Computed values

formula & method & remark & result \\
\hline
lone Ir atom adsorbed on Ru(0001) with both in-plane lattice constants expanded by 1.5% & PBEsol & not checked against measurements & hopping diffusion barrier in the easiest direction 0.640 eV \\
gas-phase conversion of Ga(C$_{2}$H$_{5}$)$_{3}$ to Ga(NH$_{2}$NH)(C$_{2}$H$_{5}$)$_{2}$ via protonolysis by N$_{2}$H$_{4}$ with release of C$_{2}$H$_{6}$ & ωB97X-D3(BJ) & - & reaction entropy at 298 K and 1 bar -11.5 J/(mol K); zero-point contribution to the reaction enthalpy 1.3 kJ/mol \\